DFT results

Compound & Symmetry & System & Theory & Remark & m$_e$* [m_0] \\
\hline
Al4HfTiO10 & Amm2 & +1.2% biaxial strain in the (001) plane & LAK & - & 4.01 \\
rhombohedral Al$_4$P$_3$As & R3m, #160 & [11$\bar{2}$0] axis strained uniaxially by -0.5% & DFT (PBEsol) & doubtful & 0.32 \\